DFT results

a-InGaZnO4 model prepared by cooling at 270 K/ps, O atom (bonded to 2 In and 2 Ga at 1.86 to 2.26 Å), defect-free quenched configuration #1 | r2SCAN with semicore states (remark: such values missed their lab check; a learned potential made the glass; the sign means little, as η is near 1) | ¹⁷O quadrupole coupling C_Q (eQV_zz/h): 2.37 MHz